Computed values

Q: What does DFT-r2SCAN give for the (110) Be<sub>4</sub>OsZr surface (F-43m)?
A: The surface energy γ is 2.72 J m-2.